Crystal  Space group  Functional  Result
BiCr₂SbO₈  Cmmm  r2SCAN+U  modulus of the Cr atomic spin moment with SO coupling 2.42 μ_B
U2PH2Se  P-3m1  DFT-r2SCAN  modulus of the U atomic spin moment with SO coupling 1.78 μ_B
sodium plutonium oxide (Na₄PuO₄)  C2/m  DFT-r2SCAN  modulus of the Pu atomic spin moment with SO coupling 3.34 μ_B
Mn2Te2S  R-3m  r2SCAN+rVV10  modulus of the Mn atomic spin moment with SO coupling 4.02 μ_B; modulus of the Te atomic spin moment with SO coupling 0.18 μ_B; net spin moment μ_S from a spin-orbit calculation 8.04 μB per formula unit
intermetallic CoNi₃Pt  P2₁/m  DFT-r2SCAN  modulus of the Co atomic spin moment with SO coupling 2.13 μ_B; modulus of the Ni atomic spin moment with SO coupling 0.82 μ_B; modulus of the Pt atomic spin moment with SO coupling 0.38 μ_B; net spin moment μ_S from a spin-orbit calculation 4.61 μB per formula unit
intermetallic Mn₂TaGa  P4/mmm  DFT-r2SCAN  modulus of the Mn atomic spin moment with SO coupling 3.05 μ_B; modulus of the Ta atomic spin moment with SO coupling 0.74 μ_B
strontium europium iridium oxide (Sr₃EuIrO₆)  R3̄c  DFT-r2SCAN  modulus of the Eu atomic spin moment with SO coupling 6.12 μ_B
bismuth chromium osmium oxide (BiCrOsO₆)  P3̄1c  r2SCAN+U  modulus of the Cr atomic spin moment with SO coupling 2.32 μ_B; modulus of the Os atomic spin moment with SO coupling 0.81 μ_B
tantalum cobalt ruthenium boride (Ta₂CoRu₅B₂)  P4/mbm  DFT-r2SCAN  modulus of the Co atomic spin moment with SO coupling 2.36 μ_B; net spin moment μ_S from a spin-orbit calculation 3.56 μB per formula unit
cesium actinium uranium sulfide (Cs₂Ac₂US₆)  C2/m  r2SCAN+rVV10  modulus of the U atomic spin moment with SO coupling 1.78 μ_B; net spin moment μ_S from a spin-orbit calculation 1.89 μB per formula unit
bismuth molybdenum oxide (Bi₃MoO₇)  C2  r2SCAN+U  modulus of the Mo atomic spin moment with SO coupling 0.48 μ_B
intermetallic Fe₂IrGa  P4/mmm  DFT-r2SCAN  modulus of the Fe atomic spin moment with SO coupling 2.97 μ_B; modulus of the Ir atomic spin moment with SO coupling 0.41 μ_B; net spin moment μ_S from a spin-orbit calculation 6.08 μB per formula unit
Pu2P3N7  P21212  DFT-r2SCAN  modulus of the Pu atomic spin moment with SO coupling 4.24 μ_B; net spin moment μ_S from a spin-orbit calculation 9.70 μB per formula unit
lithium protactinium hafnium selenide (Li₄Pa₃HfSe₈)  R3̄m  DFT-r2SCAN  modulus of the Pa atomic spin moment with SO coupling 1.21 μ_B; modulus of the Hf atomic spin moment with SO coupling 0.35 μ_B
SrPaCl6  C2/m  r2SCAN+rVV10  modulus of the Pa atomic spin moment with SO coupling 0.86 μ_B; net spin moment μ_S from a spin-orbit calculation 0.94 μB per formula unit
Sr2Pt3O9  I23  DFT-r2SCAN  modulus of the Pt atomic spin moment with SO coupling 0.21 μ_B; net spin moment μ_S from a spin-orbit calculation 1.68 μB per formula unit
chromium vanadium telluride (Cr₂VTe₄)  Cm  DFT-r2SCAN  modulus of the V atomic spin moment with SO coupling 2.32 μ_B; modulus of the Te atomic spin moment with SO coupling 0.19 μ_B; net spin moment μ_S from a spin-orbit calculation 9.07 μB per formula unit
americium magnesium iron hydride (AmMg₂FeH₈)  P3̄m1  DFT-r2SCAN  modulus of the Am atomic spin moment with SO coupling 5.97 μ_B; net spin moment μ_S from a spin-orbit calculation 6.86 μB per formula unit
K3NpSn2S6  C2/m  r2SCAN+rVV10  modulus of the Np atomic spin moment with SO coupling 2.76 μ_B
Cs2TlNi2F7  I4/mmm  r2SCAN+U  modulus of the Ni atomic spin moment with SO coupling 1.74 μ_B
hafnium iron phosphide (HfFeP)  P6̄2m  DFT-r2SCAN  modulus of the Fe atomic spin moment with SO coupling 1.96 μ_B
La2Sc2BiSb  I4mm  r2SCAN+rVV10  modulus of the La atomic spin moment with SO coupling 0.33 μ_B; modulus of the Sc atomic spin moment with SO coupling 0.67 μ_B; net spin moment μ_S from a spin-orbit calculation 3.59 μB per formula unit
intermetallic NiRhPt₁₄  Amm2  DFT-r2SCAN  modulus of the Ni atomic spin moment with SO coupling 1.16 μ_B; modulus of the Rh atomic spin moment with SO coupling 0.79 μ_B; modulus of the Pt atomic spin moment with SO coupling 0.20 μ_B; net spin moment μ_S from a spin-orbit calculation 4.52 μB per formula unit
Sr2CaIrO6  Fm-3m  DFT-r2SCAN  modulus of the Ir atomic spin moment with SO coupling 1.08 μ_B; modulus of the O atomic spin moment with SO coupling 0.14 μ_B